Ti3RhN (Cmcm); DFT-r2SCAN; ΔEf -1.21 eV per atom
orthorhombic In4PtIrLa2 (Amm2, no. 38); DFT-r2SCAN; ΔEf -0.79 eV per atom